the study of doping limits (r²SCAN, against HSE06's band edges) predicts that behierite (BO4Ta) has a n-type doping limit below the conduction-band bottom of -0.03 eV.

r²SCAN+rVV10 predicts that a half-Heusler GaLiSn(100) slab has a surface energy of 0.96 J/m2.

a search for hops corrected in HSE06 (with a learned potential, which alone relaxed some or all structures) predicts that Li2FeScO4 (space group Imma) (remark: here with no correction for the supercell's size) has a migration barrier for O by vacancies along the easiest path, by HSE06 of 0.93 eV.

r²SCAN+rVV10 predicts that a N8Ti7V(100) slab (space group Fm-3m, no. 225) has a surface energy of 1.79 J/m2.

r²SCAN predicts that AlCo4Fe (space group P4/nmm, no. 129) has a shear modulus of 104 GPa and a Young's modulus of 263 GPa.

r²SCAN gives CInZr3 (space group Cmcm, no. 63) a bulk modulus of 129 GPa.

r²SCAN gives Fe4Ge2Hf (space group P42/mnm, no. 136) a formation energy of -0.18 eV/atom.

r²SCAN predicts that a S2Ta3Te4(20-1) slab (space group C2/m, no. 12) has a work function of 4.97 eV.

r²SCAN gives HfN4Zr2 (space group Pnma, no. 62) a formation energy of -1.81 eV/atom.

r²SCAN predicts that Li2Mg3Si2 (space group R3m, no. 160) has a net magnetic moment of 0.00 μB/atom.

r²SCAN gives Mg4O5V (space group I4/m, no. 87) a shear modulus of 128 GPa and a Young's modulus of 308 GPa.

r²SCAN gives a neutral missing Ta atom (v_Ta) in anatase-type NOTa (Ta-rich limit) a formation energy of 8.96 eV.